First-principles data

compound  space group  case  theory  remark  isotropic ⁵⁵Mn HFC a_iso [MHz]  dipolar part T of the ⁵⁵Mn hyperfine interaction (A∥ = a_iso + 2T) [MHz]
wurtzite GaN  P63mc  Li on Ga's site next to Mn on Ga's site, charge -2, spin 2, about Cs symmetry, nucleus: Mn with 4 N at 1.85 to 2.04 Å, part of the defect and with the most spin  DD-PBE0 on HSE06 geometries  transition-metal guests' couplings missed their lab check; the orbital term is left out, and may be large  -106  -20.6